Within r2SCAN, Na3BiO3 in I-43m is found to have a highest longitudinal piezoelectric constant e of 0.02 C/m², a maximum longitudinal piezoelectric strain constant of 0.3 pC/N, a highest shear-mode piezoelectric charge coefficient of 0.6 pC/N, an absolute value of the hydrostatic piezoelectric charge coefficient of 0.0 pC/N, a longitudinal g_max of 5.4 mV m/N and a highest thickness coupling coefficient k_t² of 0.0 %.
Within r²SCAN+rVV10 and r²SCAN, Ag3 Se2 Ta1 Te2 in No. 35 is found to have a highest longitudinal piezoelectric constant e of 0.11 C/m², a maximum longitudinal piezoelectric strain constant of 6.4 pC/N, a highest shear-mode piezoelectric charge coefficient of 14.2 pC/N, an absolute value of the hydrostatic piezoelectric charge coefficient of 1.2 pC/N, a longitudinal g_max of 112 mV m/N and a highest thickness coupling coefficient k_t² of 0.6 %.
Within r²SCAN and PBEsol+U, S8 Tl1 V5 in No. 8 is found to have a highest longitudinal piezoelectric constant e of 0.24 C/m², a maximum longitudinal piezoelectric strain constant of 3.3 pC/N, a highest shear-mode piezoelectric charge coefficient of 8.0 pC/N, an absolute value of the hydrostatic piezoelectric charge coefficient of 1.0 pC/N, a longitudinal g_max of 11.3 mV m/N and a highest thickness coupling coefficient k_t² of 0.2 %.
Fe1 Mg1 O10 Ti4 in No. 38 was studied in r²SCAN+U and HSE06, where its highest longitudinal piezoelectric constant e equals 0.23 C/m², its maximum longitudinal piezoelectric strain constant equals 1.5 pC/N, its highest shear-mode piezoelectric charge coefficient equals 3.0 pC/N, its absolute value of the hydrostatic piezoelectric charge coefficient equals 0.3 pC/N, its longitudinal g_max equals 7.3 mV m/N and its highest thickness coupling coefficient k_t² equals 0.1 %.
Within r²SCAN+U and HSE06, Ba2 Fe1 Ge2 O7 in No. 113 is found to have a highest longitudinal piezoelectric constant e of 0.07 C/m², a maximum longitudinal piezoelectric strain constant of 1.3 pC/N, a highest shear-mode piezoelectric charge coefficient of 4.2 pC/N, an absolute value of the hydrostatic piezoelectric charge coefficient of 0.0 pC/N, a longitudinal g_max of 15.4 mV m/N and a highest thickness coupling coefficient k_t² of 0.0 %.
Within r2SCAN, Rh1 S1 Sb1 in No. 198 is found to have a highest longitudinal piezoelectric constant e of 0.13 C/m², a maximum longitudinal piezoelectric strain constant of 0.9 pC/N, a highest shear-mode piezoelectric charge coefficient of 1.6 pC/N, an absolute value of the hydrostatic piezoelectric charge coefficient of 0.0 pC/N, a longitudinal g_max of 4.7 mV m/N and a highest thickness coupling coefficient k_t² of 0.0 %.
stillwellite-(Ce) (CeSiBO₅) was studied in r²SCAN+U and HSE06, where its highest longitudinal piezoelectric constant e equals 0.29 C/m², its maximum longitudinal piezoelectric strain constant equals 1.8 pC/N, its highest shear-mode piezoelectric charge coefficient equals 3.3 pC/N, its absolute value of the hydrostatic piezoelectric charge coefficient equals 1.0 pC/N, its longitudinal g_max equals 19.3 mV m/N and its highest thickness coupling coefficient k_t² equals 0.4 %.
IrPSe in Pca21 was studied in r2SCAN, where its highest longitudinal piezoelectric constant e equals 0.16 C/m², its maximum longitudinal piezoelectric strain constant equals 0.6 pC/N, its highest shear-mode piezoelectric charge coefficient equals 1.1 pC/N, its absolute value of the hydrostatic piezoelectric charge coefficient equals 0.2 pC/N, its longitudinal g_max equals 4.0 mV m/N and its highest thickness coupling coefficient k_t² equals 0.0 %.
H4 Na1 O8 P1 S1 in No. 4 was studied in r²SCAN+rVV10 and r²SCAN, where its highest longitudinal piezoelectric constant e equals 0.62 C/m², its maximum longitudinal piezoelectric strain constant equals 14.3 pC/N, its highest shear-mode piezoelectric charge coefficient equals 16.5 pC/N, its absolute value of the hydrostatic piezoelectric charge coefficient equals 8.0 pC/N, its longitudinal g_max equals 263 mV m/N and its highest thickness coupling coefficient k_t² equals 12.9 %.
Within r²SCAN+rVV10 and r²SCAN, F2 Ge1 in No. 19 is found to have a highest longitudinal piezoelectric constant e of 0.39 C/m², a maximum longitudinal piezoelectric strain constant of 13.8 pC/N, a highest shear-mode piezoelectric charge coefficient of 32.6 pC/N, an absolute value of the hydrostatic piezoelectric charge coefficient of 0.0 pC/N, a longitudinal g_max of 84.4 mV m/N and a highest thickness coupling coefficient k_t² of 2.9 %.
K3 O10 S2 V1 in No. 4 was studied in r2SCAN, where its highest longitudinal piezoelectric constant e equals 0.19 C/m², its maximum longitudinal piezoelectric strain constant equals 6.0 pC/N, its highest shear-mode piezoelectric charge coefficient equals 14.3 pC/N, its absolute value of the hydrostatic piezoelectric charge coefficient equals 3.9 pC/N, its longitudinal g_max equals 114 mV m/N and its highest thickness coupling coefficient k_t² equals 1.9 %.
Cu4 S4 Zr1 in No. 121 was studied in r2SCAN, where its highest longitudinal piezoelectric constant e equals 0.09 C/m², its maximum longitudinal piezoelectric strain constant equals 1.1 pC/N, its highest shear-mode piezoelectric charge coefficient equals 3.3 pC/N, its absolute value of the hydrostatic piezoelectric charge coefficient equals 0.0 pC/N, its longitudinal g_max equals 12.3 mV m/N and its highest thickness coupling coefficient k_t² equals 0.1 %.
Within r²SCAN+rVV10 and r²SCAN, Mg4CdSe5 in P3m1 is found to have a highest longitudinal piezoelectric constant e of 0.45 C/m², a maximum longitudinal piezoelectric strain constant of 10.5 pC/N, a highest shear-mode piezoelectric charge coefficient of 14.5 pC/N, an absolute value of the hydrostatic piezoelectric charge coefficient of 0.5 pC/N, a longitudinal g_max of 144 mV m/N and a highest thickness coupling coefficient k_t² of 3.8 %.
Within r2SCAN, B3 Ca4 Dy1 O10 in No. 8 is found to have a highest longitudinal piezoelectric constant e of 0.86 C/m², a maximum longitudinal piezoelectric strain constant of 7.2 pC/N, a highest shear-mode piezoelectric charge coefficient of 12.9 pC/N, an absolute value of the hydrostatic piezoelectric charge coefficient of 2.6 pC/N, a longitudinal g_max of 69.3 mV m/N and a highest thickness coupling coefficient k_t² of 4.1 %.
beta-Na₂ThF₆ was studied in r2SCAN, where its highest longitudinal piezoelectric constant e equals 0.20 C/m², its maximum longitudinal piezoelectric strain constant equals 5.0 pC/N, its highest shear-mode piezoelectric charge coefficient equals 10.5 pC/N, its absolute value of the hydrostatic piezoelectric charge coefficient equals 0.0 pC/N, its longitudinal g_max equals 82.6 mV m/N and its highest thickness coupling coefficient k_t² equals 0.8 %.
CdZn4Te4S in Imm2 was studied in r²SCAN+rVV10 and r²SCAN, where its highest longitudinal piezoelectric constant e equals 0.04 C/m², its maximum longitudinal piezoelectric strain constant equals 0.6 pC/N, its highest shear-mode piezoelectric charge coefficient equals 0.8 pC/N, its absolute value of the hydrostatic piezoelectric charge coefficient equals 0.4 pC/N, its longitudinal g_max equals 6.4 mV m/N and its highest thickness coupling coefficient k_t² equals 0.0 %.